Formula & Case & Theory & Remark & Interface-averaged electron Schottky barrier in the up-polarized state minus that in the down-polarized state [eV] \\
\hline
orthorhombic (Pca2_1) HfO$_2$(001) ferroelectric capacitor with W(110) electrodes at zero bias & 8 cation planes thick, bcc W strained to fit the film, abrupt single-domain model, polarization counted from cubic fluorite, with 1/2 O removed and 1/2 N added for each outermost cation at its top interface & TASK on r²SCAN+rVV10 geometries & not checked against measurements & -0.60 \\
orthorhombic (Pca2_1) Hf$_{0.5}$Zr$_{0.5}$O$_2$(001) ferroelectric capacitor with W(110) electrodes at zero bias & film of 8 cation layers, cation-ordered alloy, lattice-matched bcc W, sharp interfaces and one domain, cubic fluorite as the P = 0 reference, first metal plane of the top electrode made of Ti & LDA on r²SCAN+rVV10 geometries & not checked against measurements; a band edge is near the Fermi level in r2SCAN+rVV10, so carriers may spill into the film; electrons in the film probably pin an interface's barrier & -0.65 \\